Calculated properties

When the reaction [C6H5FN]* + HfCl4 → Cl* + [C6H5FN]HfCl3 at a full inhibitor layer of FC6H4NH2 (bound by FC6H4NH2 + OH* → C6H5NF* + H2O; 3.3 per nm²) on amorphous HfO2 with 6.7 OH/nm² (1.19 nm² supercell) is calculated with ωB97M-V//r2SCAN+rVV10 (remark: not checked against measurements; one patch of a glass that a learned potential made), the E(separated products) − E(separated reactants) is 0.06 eV.
When the reaction O-H* + Al(iBu)3 → O-Al(iBu)2* + isobutane (Al(iBu)3 = triisobutylaluminium) at a full inhibitor layer of (dimethylamino)trimethylsilane (bound by SiMe3(NMe2) + H* → SiC3H9* + C2H7N; 0.7 per nm²) on methylated a-SiO2 slab modeling SiOCH, bearing 2.8 Si-CH3 groups and 1.4 OH groups per nm² (1.45 nm² supercell) is calculated with rev-vdW-DF2//r2SCAN+rVV10 (remark: not checked against measurements; one patch of a glass that a learned potential made; the slab may have a lower form), the ΔE_TS (vs. separated reactants) is 0.72 eV, the activation energy from the adsorbed state is 1.52 eV, the transition-state destabilization by the inhibitor (positive if raised), inhibited minus uninhibited surface at their respective best sites is 1.61 eV, the ΔE_r for forming the adsorbed products from the non-interacting reactants is -1.66 eV and the E(separated products) − E(separated reactants) is -1.33 eV.
When Mo(CO)6 adsorbed on a full inhibitor layer of hexafluoroacetylacetone (enol) (bound by Hhfac → C5HO2F6* + ½ H2; 2.8 per nm²) on pristine (100) surface of TiN (1.78 nm² supercell) is calculated with rev-vdW-DF2//r2SCAN+rVV10 (remark: not checked against measurements; its electronic state is in doubt), the non-dissociative adsorption energy (negative if bound) is -0.33 eV.
We ran r2SCAN+rVV10 on the reaction O-H* + MoCl5 → O-MoCl4* + HCl at a full inhibitor layer of (dimethylamino)dimethyl(3,3,3-trifluoropropyl)silane (bound by SiMe2(C2H4CF3)(NMe2) + H* → SiC5H10F3* + C2H7N; 1.8 per nm²) on amorphous Al2O3 with 7.2 OH/nm² (1.11 nm² supercell) (remark: an unconfirmed saddle; one patch of a glass that a learned potential made; the slab has a lower form) and found that its d_TS(H–Cl), reacting atoms is 1.52 Å, its d_TS(Mo–O), reacting atoms is 1.93 Å, its d_TS(O–H), reacting atoms is 1.25 Å and its d_TS(Mo–Cl), reacting atoms is 2.68 Å.
When tetrakis(dimethylamido)hafnium adsorbed on a full inhibitor layer of butanethiol (bound by BuSH → C4H9S* + ½ H2; 5.3 per nm²) on 0.50 ML O/W(110) in the (2×1) phase (3-fold hollow sites) (1.70 nm² supercell) is calculated with transition-state theory on r2SCAN+rVV10 (remark: not checked against measurements; with estimated vibrations), the log10 k_des (k_des in s⁻¹) for desorption of the intact molecule at 150 °C is 12.7.
When the reaction HfCl4 → HfCl3* + Cl* at a full inhibitor layer of pyridine (bound by pyridine → C5H4N* + ½ H2; 4.2 per nm²), less one molecule per cell, on bare platinum(111) (1.67 nm² supercell) is calculated with rev-vdW-DF2//r2SCAN+rVV10 (remark: not checked against measurements; the inhibitors move aside, over an unknown barrier), the ΔE_r for forming the adsorbed products from the non-interacting reactants is -1.02 eV.
We ran HSE06-D3(BJ)//r2SCAN+rVV10 on the reaction Ge-H* + RuO4 → Ge-(RuO4·H)* on Si0.5Ge0.5(100) whose mixed Si-Ge dimers bear OH on Si and H on Ge, on alternating sides of the row (1.22 nm² supercell) (remark: r2SCAN+rVV10 missed its lab check on barriers; its electronic state is in doubt; one random arrangement of the alloy) and found that its ΔE_TS (vs. separated reactants) is -0.58 eV.
We ran transition-state theory on r2SCAN+rVV10 on the reaction MoO2Br* + H2 → (MoO2Br·H2)* (with its H-H bond parted) on native W oxide modelled as amorphous WO3 at an OH density of 4.1 nm⁻², after the reaction O-H* + MoO2Br2 → O-MoO2Br* + HBr (1.46 nm² periodic slab, gas held at 10 Pa) (remark: not checked against measurements; a spin crossing wasn't calculated; one patch of a glass that a learned potential made; the path was followed in a higher electronic state; the product can fall back, so it assumes a further step that takes 1 s; with estimated vibrations) and found that its log10 of the net turnover frequency in s⁻¹ at 150 °C, neglecting competing reactions is -17.8, its log10 of the net turnover frequency in s⁻¹ at 250 °C, neglecting competing reactions is -14.0, its log10 of the net turnover frequency in s⁻¹ at 350 °C, neglecting competing reactions is -11.3 and its log10 of the net turnover frequency in s⁻¹ at 450 °C, neglecting competing reactions is -9.9.
We ran transition-state theory on rev-vdW-DF2//r2SCAN+rVV10 on the reaction [C4H9S]* + Hf(MeCp)2Me2 → Me* + [C4H9S]Hf(MeCp)2Me (Hf(MeCp)2Me2 = dimethylbis(methylcyclopentadienyl)hafnium) at a full inhibitor layer of butanethiol (bound by BuSH → C4H9S* + ½ H2; 5.7 per nm²) on bare ruthenium(0001) (1.57 nm² periodic slab, gas held at 10 Pa) (remark: not checked against measurements; a structure isn't fully relaxed; an inhibitor lifts off the surface, over an unknown barrier; from a constrained structure, not a true saddle; the final products' energy is unknown; with estimated vibrations) and found that its log10 of the net turnover frequency in s⁻¹ at 150 °C, neglecting competing reactions is -39.6, its log10 of the net turnover frequency in s⁻¹ at 250 °C, neglecting competing reactions is -32.7 and its log10 of the net turnover frequency in s⁻¹ at 350 °C, neglecting competing reactions is -27.9.
We ran transition-state theory on optB88-vdW//r2SCAN+rVV10 on the reaction Ru(C6H6)(chd) → Ru(C6H6)* + chd (Ru(C6H6)(chd) = (benzene)(1,3-cyclohexadiene)ruthenium) on hydroxylated m-ZrO2(-111) with 4.5 bridging OH/nm² (1.33 nm² periodic slab, gas held at 10 Pa) (remark: not checked against measurements) and found that its Arrhenius activation energy for product desorption into the gas phase at 250 °C is 0.59 eV and its log10 k_des (k_des in s⁻¹) for the gaseous product at 250 °C is 10.9.
When the reaction Si-H* + MoF6 → Si-F* + MoHF5 on Si-H/NH-terminated β-Si3N4(0001) (6.0 and 6.0 nm⁻², respectively) (1.50 nm² periodic slab, gas held at 10 Pa) is calculated with transition-state theory on HSE06-D3(BJ)//r2SCAN+rVV10 (remark: r2SCAN+rVV10 missed its lab check on sticking probabilities; includes a rearrangement of the surface; the adsorbed molecule has a nearly broken bond), the log10 of the net turnover frequency in s⁻¹ at 150 °C, neglecting competing reactions is -23.6, the log10 of the net turnover frequency in s⁻¹ at 250 °C, neglecting competing reactions is -16.9, the log10 of the net turnover frequency in s⁻¹ at 350 °C, neglecting competing reactions is -12.4 and the log10 of the net turnover frequency in s⁻¹ at 450 °C, neglecting competing reactions is -9.1.
When the reaction MoO2Cl2 → MoO2Cl* + Cl* at a full inhibitor layer of aniline (bound by aniline + OH* → C6H6N* + H2O; 4.9 per nm²), less one molecule per cell, on ZnO(0001) (wurtzite, hydroxylated, bridging OH 5.6/nm²) (1.44 nm² supercell) is calculated with optB88-vdW//r2SCAN+rVV10 (remark: not checked against measurements; in the adsorbed product the ligand only bridges to the surface; other bonds change too; the polar slab has an unscreened field), the ΔE_r for forming the adsorbed products from the non-interacting reactants is -1.45 eV.
When the reaction Ru(EtCp)2 → C14H17Ru* + H* (by C-H scission; Ru(EtCp)2 = bis(ethylcyclopentadienyl)ruthenium) at a full inhibitor layer of 1,2-ethanedithiol (bound by ethanedithiol → C2H5S2* + ½ H2; 6.1 per nm²) on bare copper(111) (1.48 nm² periodic slab, gas held at 10 Pa) is calculated with transition-state theory on optB88-vdW//r2SCAN+rVV10 (remark: not checked against measurements; a surface atom is drawn up, over an unknown barrier; from a constrained structure, not a true saddle; the final products' energy is unknown; with estimated vibrations), the log10 of the net turnover frequency in s⁻¹ at 150 °C, neglecting competing reactions is -20.9, the log10 of the net turnover frequency in s⁻¹ at 250 °C, neglecting competing reactions is -17.0 and the log10 of the net turnover frequency in s⁻¹ at 350 °C, neglecting competing reactions is -14.3.
When the reaction butanal → C4H7O* + H* (by C-H scission, on the surface's metal atoms) on clean c-TaN(100), distorted (1.54 nm² periodic slab, gas held at 10 Pa) is calculated with transition-state theory on rev-vdW-DF2//r2SCAN+rVV10 (remark: this method missed its lab check on sticking probabilities; a bond of the adsorbed molecule is much longer than in the gas; a lower path may exist; a structure isn't fully relaxed; its electronic state is in doubt; the ideal slab's distortion is peculiar to this cell; with estimated vibrations), the k_B T² d ln k/dT for the reaction from the adsorbed state at 250 °C is 0.97 eV and the log10(k/s⁻¹) from the adsorbed state at 250 °C is 5.0.
We ran transition-state theory on rev-vdW-DF2//r2SCAN+rVV10 (no better than guessing on published processes) on the initial uptake of tetrakis(ethylmethylamido)hafnium with no inhibitor on bare Cu(111) versus hydroxylated monoclinic HfO2(-111), with 2.3 terminal OH and 2.3 bridging OH per nm² (precursor at 10 Pa) (remark: this method missed its lab check on sticking probabilities; first steps on ideal surfaces, not a film's selectivity; this approach missed its lab check on selectivity; uptake on Cu(111) may be too high) and found that its log10 of the uptake rate on Cu(111) over that on crystalline HfO2 (150 °C) is 0.0, its log10 of the uptake rate on Cu(111) over that on crystalline HfO2 (250 °C) is -0.4 and its log10 of the uptake rate on Cu(111) over that on crystalline HfO2 (350 °C) is -0.2.
We ran transition-state theory on HSE06-D3(BJ)//r2SCAN+rVV10 (no better than guessing on published processes) on the initial uptake of tricarbonyl(trimethylenemethane)ruthenium with no inhibitor on Si(100)-(2×1), with one NH2 and one H on each dimer, and every NH2 on the same side of the row versus amorphous SiO2 with 4.1 OH per nm² (partial pressure of the precursor: 10 Pa) (remark: r2SCAN+rVV10 missed its lab check on sticking probabilities; first steps on ideal surfaces, not a film's selectivity; one patch of a glass that a learned potential made; the limits are for a further step that takes 1 s or no time; the reference surface relaxed to a lower form; the slab has a lower form; this approach missed its lab check on selectivity) and found that its lower bound on log10 of the nitrided Si to SiO2 uptake-rate ratio at 150 °C is -11.2, its lower bound on log10 of the nitrided Si to SiO2 uptake-rate ratio at 250 °C is -9.5, its lower bound on log10 of the nitrided Si to SiO2 uptake-rate ratio at 350 °C is -7.7, its upper end of the range for log10 of the nitrided Si over SiO2 uptake rate ratio at 150 °C is -6.1, its upper end of the range for log10 of the nitrided Si over SiO2 uptake rate ratio at 250 °C is -2.8 and its upper end of the range for log10 of the nitrided Si over SiO2 uptake rate ratio at 350 °C is -0.2.
We ran optB88-vdW//r2SCAN+rVV10 on the reaction Ru(cymene)(chd) → Ru(cymene)* + chd* (Ru(cymene)(chd) = (1,3-cyclohexadiene)(p-cymene)ruthenium) on bare cobalt(0001) (1.47 nm² supercell) (remark: r2SCAN+rVV10 missed its lab check on barriers; a lower, reacted state exists) and found that its activation energy from the adsorbed state is 0.89 eV.
We ran r2SCAN+rVV10 on the reaction O-H* + Ru(EtCp)2 → O-Ru(EtCp)* + EtCpH (Ru(EtCp)2 = bis(ethylcyclopentadienyl)ruthenium) on GaN(0001) slab in which three of every four top gallium atoms carry OH and the fourth carries H2O (1.05 nm² supercell) (remark: the polar slab has an unscreened field; the slab has a lower form) and found that its H–C separation at the saddle point for the bond that forms is 1.09 Å, its Ru–O separation at the saddle point for the bond that forms is 2.41 Å, its O–H separation at the saddle point for the bond that breaks is 2.64 Å, its Ru-C interatomic distance at the TS geometry (min. of 5 bonds broken in the reaction) is 2.17 Å, its longest ruthenium–carbon distance in the transition state among the 5 such bonds broken in the reaction is 3.04 Å and its lower limit on the imaginary-mode wavenumber at the TS is 29 cm^-1.
We ran optB88-vdW//r2SCAN+rVV10 on the reaction Hf(MeCp)2Me(OMe) → C14H19HfO* + H* (by C-H scission; Hf(MeCp)2Me(OMe) = methoxo(methyl)bis(methylcyclopentadienyl)hafnium) on pristine (110) surface of NiAl (0.92 nm² supercell) (remark: not checked against measurements) and found that its ΔE_r for forming the adsorbed products from the non-interacting reactants is -0.87 eV.
When the reaction C4H10O3P* + H2 → BuPO3H2 + H* at a full inhibitor layer of butylphosphonic acid (bound by BuPO3H2 + H* → PC4H10O3* + H2; 5.1 per nm²) on Si(100)-(2×1), with one H on each dimer atom (1.18 nm² cell) is calculated with ωB97M-V//r2SCAN+rVV10 (remark: r2SCAN+rVV10 missed its lab check on layers' densities and losses; from a constrained structure, not a true saddle), the activation energy from the adsorbed state is 2.88 eV and the ΔE_TS (vs. separated reactants) is 2.82 eV.
When the reaction O-H* + Ru(EtCp)2 → O-Ru(EtCp)* + EtCpH (Ru(EtCp)2 = bis(ethylcyclopentadienyl)ruthenium) at a full inhibitor layer of aniline (bound by aniline + OH* → C6H6N* + H2O; 2.7 per nm²), less one molecule per cell, on a-MoO3 surface (4.1 OH nm⁻²) representing the native oxide of molybdenum (1.46 nm² periodic slab, gas held at 10 Pa) is calculated with transition-state theory on HSE06-D3(BJ)//r2SCAN+rVV10 (remark: not checked against measurements; an unconfirmed saddle; one patch of a glass that a learned potential made; with estimated vibrations), the log10 of the net turnover frequency in s⁻¹ at 150 °C, neglecting competing reactions is -13.0, the log10 of the net turnover frequency in s⁻¹ at 250 °C, neglecting competing reactions is -9.6 and the log10 of the net turnover frequency in s⁻¹ at 350 °C, neglecting competing reactions is -7.4.
When the reaction SiMe3(NMe2) → C5H14NSi* + H* (by C-H scission, on the surface's metal atoms; SiMe3(NMe2) = (dimethylamino)trimethylsilane) on bare β-Mo2N(001) (1.44 nm² supercell) is calculated with r2SCAN+rVV10 (remark: r2SCAN+rVV10's magnetism here may be an artefact; the slab has a lower form), the transition-state Bader charge of the reacting Mo atom is 0.83 e, the transition-state Bader charge of the reacting C atom is -1.04 e and the transition-state Bader charge of the reacting H atom is -0.11 e.